Simulation summary

monoclinic HfO2 [P21/c], interstitial Ti, net spin 0 μB at charge 0 and 1 μB at charge -1 | HSE06 (remark: the spin is unsure) | ΔQ in the one-dimensional configuration coordinate diagram (0/-1) 4.56 amu^½ Å | largest atom displacement on changing charge state, 0/-1 0.48 Å